Calculated properties

Ru(0001), with a quarter layer of O in hcp hollows (2×2), surface Ru atom (bonded to O and 9 Ru, and to C of the adsorbate; 1.0 Å below the adsorbate-free surface's top heavy atom; one of 2 alike) beside the adsorbed product of the step ZnEt2 → ZnEt* + Et*, coverage 0.99 per nm² by r²SCAN ΔSCF on r²SCAN+rVV10 geometries (remark: its lab check passed, but had no case like this; the product may have lower forms) -> Ru 3d5/2 binding energy (referenced to the Fermi level, calibrated to one measured line) 280.20 eV, Ru 3d5/2 chemical shift referenced to the substrate's own Ru 3d5/2 line 0.20 eV, Ru 3d5/2 CLS in the initial-state approximation, relative to the substrate peak 0.20 eV, screening component of the substrate-referenced ruthenium 3d5/2 binding-energy shift 0.00 eV
the Σ49 (9-14)[11-2] symmetric tilt grain boundary in fcc Rh by RPBE (remark: the same calculation in r2SCAN missed its lab check) -> σGB (grain boundary energy) 1.467 J/m2
indium gallium zinc oxide InGaZnO4 (space group P2/m), defect pair of an Al substitutional on Zn and a N substitutional on O (Al_Zn–N_O), cations ordered, energetically most favourable configuration at each charge by r2SCAN meta-GGA (remark: not checked against measurements) -> ΔV_rel (q = +1, EF = EV) -0.5 Å³, defect relaxation volume in charge state +1 at EF = E_CBM 2.7 Å³
methylated a-SiO2 slab modeling SiOCH, bearing 2.8 Si-CH3 groups and 1.4 OH groups per nm², reaction O-H* + HfCl4 → O-HfCl3* + HCl at a full inhibitor layer of (dimethylamino)trimethylsilane (bound by SiMe3(NMe2) + H* → SiC3H9* + C2H7N; 0.7 per nm²), lateral cell area 1.45 nm², under 10 Pa of gas by transition-state theory on optB88-vdW//r²SCAN+rVV10 (remark: not checked against measurements; one patch of a glass that a learned potential made; the slab may have a lower form; with estimated vibrations) -> Arrhenius parameter Ea for the rate constant from the adsorbed state at 250 °C 0.57 eV, lg(k/s⁻¹) for the reaction starting from the adsorbed state, 250 °C 7.2, log10(k_−1/s⁻¹) for the reverse step at 250 °C 8.9, −kB d ln k_des/d(1/T) of the gaseous product at 250 °C 0.30 eV, lg(k_des/s⁻¹) for gaseous product desorption, T = 250 °C 11.1, base-10 logarithm of the reactive sticking coefficient, 250 °C -4.4
amorphous Si2N2O with surface NH2 (1.7 nm⁻²), OH (3.4 nm⁻²) and NH (3.4 nm⁻²), band of the N-H stretch of hydrogen-bonded NH bonded to two Si (mixed with the O-H stretch of hydrogen-bonded OH bonded to Si; the higher in wavenumber of 2 such; one mode per cell), 1.2 nm² per periodic cell by r²SCAN+rVV10 (remark: such values missed their lab check in r2SCAN+rVV10; one small patch, and a learned potential made the glass) -> ν̃_harm 3581 1/cm, ω_harm (D in place of H) 2615 1/cm
monoclinic HfO2 (space group P21/c), N on O's site next to Si on Hf's site, charge +2, spin 1/2, on the O site with 3 Hf at a mean 2.08 Å, about C1 symmetry, nucleus: N with 1 O at 1.36 Å, 1 Si at 1.82 Å and 1 Hf at 2.22 Å, part of the defect and with the most spin by DD-PBE0 on HSE06 geometries (remark: the sign means little, as η is near 1) -> quadrupolar coupling constant CQ for nitrogen-14 -5.12 MHz
p(2×1)-O/Mo(110) (0.5 ML, threefold hollow), O atom (in C2H5O; bonded to C, and to 3 Mo of the surface) of reacted Si(OEt)4 (split into C6H15O3Si (on Mo and O) and C2H5O (on Mo)), coverage = 0.89/nm2 by r²SCAN ΔSCF on r²SCAN+rVV10 geometries (remark: its lab check passed, but had no case like this; other products may be lower) -> O 1s binding energy (referenced to the Fermi level, calibrated to one measured line) 531.90 eV
clean InP(110), C atom (in C3H9Si; bonded to 3 H and Si; one of 3 alike) of the adsorbed product of the step SiMe3(NMe2) → SiMe3* + NMe2*, coverage = 0.68/nm2 by PBEsol ΔSCF on r²SCAN+rVV10 geometries (remark: not checked against measurements; the product may have lower forms) -> ΔEB(C 1s) relative to C bound to one Si and 3 H in gaseous (CH3)3SiN(CH3)2 -0.90 eV
chlorine-covered silicon (001)-2×1 surface containing rebonded SB steps, reaction Si2H6(g) + Cl* → SiH3* + SiH3Cl(g) (exchange with a surface group; the two bonds swap partners) at a surface Si atom that is rebonded to a step, in-plane supercell area 4.73 nm² by r²SCAN+rVV10 (remark: not checked against measurements; other bonds change too; the product isn't quite the equation's) -> reverse reaction barrier relative to the adsorbed product state 0.52 eV
gas-phase silyl group transfer between RhH(CO)4 and SiH4 producing Rh(SiH3)(CO)4 and H2 by ωB97X-D3(BJ) -> ΔS_rxn at 298 K and 1 bar -24.2 J/(mol K), zero-point energy correction to the reaction enthalpy -9.0 kJ/mol
gaseous Co(PF3)2, name: bis(trifluorophosphine)cobalt by r²SCAN-D4//ωB97X-D3(BJ) (remark: not checked against measurements; the double hybrid and the other functionals disagree) -> vertical ionisation energy (VIE) 7.64 eV, IE_ad 6.90 eV, vertical electron affinity 0.95 eV